DFT results

Calculations on IrCp(CO)2 adsorbed on Ir(211) precovered with 7.7 NH per nm² (lateral cell area: 1.82 nm²) with RPBE//rev-vdW-DF2 (remark: the same calculation in rev-vdW-DF2 missed its lab check on clean surfaces; an adsorbate's ring lies on the surface, and has nearly left its metal; a pose with a barely broken bond is lower; an adsorbed state may be short-lived; it may split as it lands) yield a change in adsorption energy from the clean surface (positive if weaker) of 2.46 eV.